## bond-breaking step CHCHCHC* → CHCHC* + CH* on the Mo/Si-terminated (110) slab of tetragonal MoSi2
harmonic transition-state theory on r2SCAN+rVV10//rev-vdW-DF2 results
remark: the same calculation in rev-vdW-DF2 missed its lab check on barriers
log10 of the forward rate constant in s⁻¹ (200 °C): -1.2
log10 of the forward rate constant in s⁻¹ (300 °C): 1.4
log10 of the forward rate constant in s⁻¹ (400 °C): 3.2
log10 of the backward rate constant in s⁻¹ (300 °C, per site at unit coverages): -8.0

## the aqueous cleavage of the Si-N bond of SiF2-NH in the ring SiF2NH(SiH2NH) (a cluster model of silicon nitride) by HF with H3O⁺, 3 further explicit waters, etchant at 1 mol/L, its parts already together, associative path
LC-ωPBE-D3(BJ)/SMD//B3LYP-D4 results
remark: this method missed its lab check
Gibbs energy of the reactant complex relative to the separated reactants (25 °C): 29.8 kJ/mol
Gibbs energy of the first intermediate relative to the separated reactants (adduct, 25 °C): -80.7 kJ/mol
Gibbs energy of the second intermediate relative to the separated reactants (adduct, 25 °C): -79.2 kJ/mol
Gibbs energy of the product complex relative to the separated reactants (25 °C): -138.8 kJ/mol

## the aqueous cleavage of the Si-C bond of Si(OH)3-CH3 (a cluster model of a low-k organosilicate) by F⁻, 4 further explicit waters, etchant at 1 mol/L, associative path
ωB97M-V/SMD//B3LYP-D4 results
remark: this method missed its lab check
electronic energy of the reactant complex relative to the separated reactants: -62.0 kJ/mol
electronic energy of the first transition state relative to the separated reactants (Si-F forms): -17.8 kJ/mol
electronic energy of the intermediate relative to the separated reactants (adduct): -32.8 kJ/mol
electronic energy of the second transition state relative to the separated reactants (Si-C breaks and H transfer): 99.9 kJ/mol
electronic energy of the product complex relative to the separated reactants: -126.9 kJ/mol

## bare, unpassivated (100) TiN, C atom (in C2H5Zn; bonded to 2 H, C and Zn) of the adsorbed product of the step ZnEt2 → ZnEt* + Et*, coverage 0.86 per nm²
PBEsol ΔSCF on r2SCAN+rVV10 geometries results
remark: its lab check passed, but had no case like this; the product may have lower forms
core-level C 1s binding energy (from the Fermi level, calibrated to one measured line): 283.98 eV

## bare (10-10) facet of hexagonal wurtzite ZnO, surface Zn atom (bonded to 3 O, and to S of the adsorbate; 0.1 Å above the adsorbate-free surface's top heavy atom; Zn-O 1.96 to 2.09 Å, Zn-adsorbate S 2.34 Å) beside reacted H2S (split into SH (on Zn) and H (on O)), coverage 0.75 per nm²
HSE06 ΔSCF on r2SCAN+rVV10 geometries results
remark: its lab check passed, but had no case like this; other products may be lower
core-level Zn 2p3/2 binding-energy shift (relative to the substrate's own line): 0.81 eV

## amorphous SiBCN with 8 at.% H (Si28B24N54C8H10 model), one NO molecule
r2SCAN+rVV10 results
remark: not checked against measurements; the glass is a bond-switching model; the search can miss sites where the gas takes an electron or reacts; for the intact gas, which may also react with the glass; may be too low, as a cell with no path isn't counted; in some cells counted from a lower form of the glass, or what the saddle joins is unconfirmed, or the barrier is only a lower bound for its path, or the top is approximate, as no saddle converged, or a structure isn't fully relaxed, or another electronic state may be lower
barrier to diffusion (highest point of the easiest path through the glass, relative to the lowest site, median over 4 cells): 1.17 eV
barrier to diffusion with zero-point energy (highest point of the easiest path through the glass, relative to the lowest site, median over 4 cells): 1.21 eV

## a-In2O3, In atom (bonded to 6 O at 2.12 to 2.31 Å) (the higher in coupling of 2 such), defect-free, quenched sample 6
HSE06 on r2SCAN geometries results
remark: such values missed their lab check, which had only other elements; a learned potential made the glass
quadrupole coupling C_Q of ¹¹⁵In: 166 MHz

## MoS2 (molybdenum disulfide), Mo recoil, 2H polytype, bonded to 6 S, 150-atom cell at 0 K, at r2SCAN+rVV10's lattice, kicked along [0.69 0.31 -1 -0.51], 31° from pointing at a bonded neighbour, on a line that passes 1.2 Å from the S atom 2.1 Å ahead, one trajectory after a recoil of 22.6 eV
HSE06 on r2SCAN geometries results
remark: not checked against measurements
potential energy over the perfect crystal's (at the trajectory's highest frame): 18.36 eV

## amorphous In-Ga-Zn oxide (In:Ga:Zn = 2:1:3), Zn atom (bonded to 5 O at 2.04 to 2.16 Å), defect-free, quenched sample 6
HSE06 on r2SCAN geometries results
remark: such values missed their lab check; a learned potential made the glass
quadrupole coupling C_Q of ⁶⁷Zn: 17.4 MHz

## β-Si3N4(0001) carrying 6.0 Si–H/nm² and 6.0 NH/nm², one impact of a neutral 25 eV Ar atom, incident along the normal, on a line that passes 0.10 Å from H 0.6 Å above the top and 0.53 Å from N 0.2 Å below the top, slab at 0 K
r2SCAN molecular dynamics results
remark: one trajectory, not a mean
kinetic energy of the atoms that stay (at the run's end, after 290 fs): 3.64 eV
gain in potential energy (at the run's end, after 290 fs): 5.16 eV
energy carried off by the damping that stands for the surrounding solid (at the run's end, after 290 fs): 12.21 eV

## InGaZnO4 (IGZO) (P2/m, #10), Re_Ga center, Ga and Zn ordered in rows, charge +2, spin 1, about Cs symmetry, nucleus: In with 6 O at 2.13 to 2.25 Å, 3.69 Å from the atom with the most spin, mean of 2 alike
HSE06 results
remark: the isotropic part lacks core polarization
isotropic ¹¹⁵In hyperfine coupling a: 28.9 MHz
axial ¹¹⁵In hyperfine coupling b (A∥ = a + 2b): 2.06 MHz

## gaseous Si(iPr)3, name: triisopropylsilicon
G0W0@ωB97X-D3(BJ)//ωB97X-D3(BJ) results
remark: not checked against measurements
binding energy of occupied level 1 (counted from the highest, with levels of like energy grouped): 7.3 eV
binding energy of occupied level 2 (counted from the highest, with levels of like energy grouped): 9.7 eV
binding energy of occupied level 3 (counted from the highest, with levels of like energy grouped): 12.0 eV
binding energy of occupied level 4 (counted from the highest, with levels of like energy grouped): 12.2 eV
binding energy of occupied level 5 (counted from the highest, with levels of like energy grouped): 12.7 eV
binding energy of occupied level 6 (counted from the highest, with levels of like energy grouped): 13.1 eV